Calculated properties

r²SCAN predicts that LaMg5Rh6 [Cmmm] has an ε″ (interband, 3 eV) of 10 and an ε″ (interband, 5 eV) of 7.5.
r²SCAN predicts that Mn2RhCu [Pmm2] has an ε″ (interband, 3 eV) of 20 and an ε″ (interband, 5 eV) of 7.4.
r²SCAN predicts that Ru3Rh [Pmm2] has an ε″ (interband, 3 eV) of 33 and an ε″ (interband, 5 eV) of 7.8.
r²SCAN predicts that ScHf2Ru3 [P-3m1] has an ε″ (interband, 0.5 eV) of 16, an ε″ (interband, 0.75 eV) of 11, an ε″ (interband, 1 eV) of 5.3, an ε″ (interband, 1.25 eV) of 7.9, an ε″ (interband, 1.5 eV) of 20 and an ε″ (interband, 2 eV) of 20.
r²SCAN predicts that Ni6Ga2H [Fm-3m] has an ε″ (interband, 3 eV) of 7.6 and an ε″ (interband, 5 eV) of 6.3.
r²SCAN predicts that Co4In [I4/m] has an ε″ (interband, 0.5 eV) of 35, an ε″ (interband, 0.75 eV) of 30, an ε″ (interband, 1 eV) of 26, an ε″ (interband, 1.25 eV) of 24, an ε″ (interband, 1.5 eV) of 20 and an ε″ (interband, 2 eV) of 17.
r²SCAN gives Au12Ge [Im-3] an ε″ (interband, 0.5 eV) of 124, an ε″ (interband, 0.75 eV) of 69, an ε″ (interband, 1 eV) of 53, an ε″ (interband, 1.25 eV) of 26, an ε″ (interband, 1.5 eV) of 17 and an ε″ (interband, 2 eV) of 15.
r²SCAN predicts that AuTi4S8 [F-43m] has an ε″ (interband, 3 eV) of 5.8 and an ε″ (interband, 5 eV) of 10.
r²SCAN predicts that TiPd2 [I4/mmm] has an ε″ (interband, 0.5 eV) of 30, an ε″ (interband, 0.75 eV) of 26, an ε″ (interband, 1 eV) of 16, an ε″ (interband, 1.25 eV) of 14, an ε″ (interband, 1.5 eV) of 12 and an ε″ (interband, 2 eV) of 21.
r²SCAN gives Ti3Rh2Ir [P4/mmm] an ε″ (interband, 0.5 eV) of 84, an ε″ (interband, 0.75 eV) of 33, an ε″ (interband, 1 eV) of 27, an ε″ (interband, 1.25 eV) of 28, an ε″ (interband, 1.5 eV) of 28 and an ε″ (interband, 2 eV) of 24.
r²SCAN predicts that La2Pt4Ge3P [Pm] has an ε″ (interband, 3 eV) of 10 and an ε″ (interband, 5 eV) of 8.1.
r²SCAN predicts that TlAgCd2F8 [Pmmm] has an ε″ (interband, 3 eV) of 0.12 and an ε″ (interband, 5 eV) of 1.1.